Computed values

## orthorhombic perovskite O3ScY, absolute temperature 300 K
r²SCAN results
κL,a: 3.8 W/(m K)
κ_lat (b axis): 3.6 W/(m K)
κph ∥ c: 3.6 W/(m K)
experimental value: O3ScY (cubic sesquioxide, Ia-3): thermal conductivity = 4.1 W/(m K) (single crystal, undoped)

## AlCuFeO4 (space group P21, No. 4), absolute temperature 600 K
r²SCAN+U results
lattice thermal conductivity: 3.8 W/(m K)
phonon thermal conductivity of the isotopically pure crystal: 3.8 W/(m K)
lattice thermal conductivity at a grain size of 100 nm: 2.9 W/(m K)
phonon thermal diffusivity: 0.99 mm²/s
isochoric heat capacity Cv: 3.84 MJ/(m³ K)
heat-capacity-weighted anharmonic linewidth (% of frequency): 4.9

## tetragonal S2Si (space group I-42d, No. 122), absolute temperature 600 K
r²SCAN results
lattice thermal conductivity: 6.6 W/(m K)
phonon thermal conductivity of the isotopically pure crystal: 6.7 W/(m K)
lattice thermal conductivity at a grain size of 100 nm: 4.8 W/(m K)
phonon thermal diffusivity: 3.8 mm²/s
isochoric heat capacity Cv: 1.75 MJ/(m³ K)
heat-capacity-weighted anharmonic linewidth (% of frequency): 1.3

## Mo2Te3Se (space group P-6m2), at 600 K
r²SCAN+rVV10 results
κL,a: 14 W/(m K)
κ_lat (b axis): 14 W/(m K)
κph ∥ c: 0.65 W/(m K)